With PBE, we obtain for a (010) surface slab of CoNiSi$_2$ (~12 Å thick, indexed on the ordered crystal's axes, outermost Co replaced by Pt) a density of states within about 0.2 eV of the Fermi level of 0.439 states/eV per atom.
Calculations on the (11$\bar{2}$0) face of rhombohedral Pb$_2$CGe (space group R3m) (9.9 Å thin film) with r²SCAN+SOC (remark: doubtful) yield a density of states within about 0.2 eV of the Fermi level of 0.401 states/eV per atom.
Calculations on the (010) face of orthorhombic Ga$_3$AsBi$_2$ (space group Imm2) (19.4 Å thin film) with PBEsol yield a density of states within about 0.2 eV of the Fermi level of 0.043 states/eV per atom.
Calculations on monoclinic TiSnS$_4$ (space group P2/m) with r2SCAN yield a density of states within about 0.2 eV of the Fermi level of 0.109 states/eV per atom.
With PW91, we obtain for a (110) film of LaCu2In (about 7 Å thick, with Pd for the outermost In) a density of states within about 0.2 eV of the Fermi level of 0.464 states/eV per atom.
With PBE+D3, we obtain for the (10$\bar{1}$0) face of rhombohedral CdAl (space group R$\bar{3}$m) (4.3 Å thin film) (remark: doubtful) a density of states within about 0.2 eV of the Fermi level of 0.454 states/eV per atom.
Calculations on the (100) face of orthorhombic IrPtGe$_2$ (space group Pmn2$_1$) (3.7 Å thin film) with r2SCAN yield a density of states within about 0.2 eV of the Fermi level of 0.649 states/eV per atom.
With PBEsol, we obtain for the (11$\bar{2}$0) face of trigonal VNbN$_2$ (space group P3m1) (6.2 Å thin film) (remark: doubtful) a density of states within about 0.2 eV of the Fermi level of 0.402 states/eV per atom.
Calculations on a (110) surface slab of tantalum(IV) carbide (about 8 Å thick, with titanium in place of the outermost tantalum) with PBEsol (remark: doubtful) yield a density of states within about 0.2 eV of the Fermi level of 0.368 states/eV per atom.
With PBE, we obtain for the (010) face of orthorhombic Ni$_2$GeSi (space group Pmc2$_1$) (17.2 Å thin film) a density of states within about 0.2 eV of the Fermi level of 0.440 states/eV per atom.
Calculations on the (101) face of tetragonal HfWO$_4$ (space group P4/mmm) (8.7 Å thin film) with PBE yield a density of states within about 0.2 eV of the Fermi level of 0.585 states/eV per atom.
With PBE, we obtain for the (11$\bar{2}$0) face of rhombohedral Ag$_2$Cu$_2$Al (space group R3m) (5.6 Å thin film) (remark: doubtful) a density of states within about 0.2 eV of the Fermi level of 0.378 states/eV per atom.
With LDA, we obtain for the (10$\bar{1}$0) face of hexagonal TiCoSi (space group P$\bar{6}$2m) (20.6 Å thin film) a density of states within about 0.2 eV of the Fermi level of 0.864 states/eV per atom.
With PBE, we obtain for the (100) face of tetragonal LiFeP (space group P4/nmm) (7.4 Å thin film) (remark: doubtful) a density of states within about 0.2 eV of the Fermi level of 0.797 states/eV per atom.
Calculations on the (100) face of tetragonal CaLi$_2$ (space group I4/mmm) (17.1 Å thin film) with PW91 yield a density of states within about 0.2 eV of the Fermi level of 0.782 states/eV per atom.
Calculations on the (10-10) surface of TaMo3N4 (space group P-3m1) (9.9 Å film) with PBEsol yield a density of states within about 0.2 eV of the Fermi level of 0.494 states/eV per atom.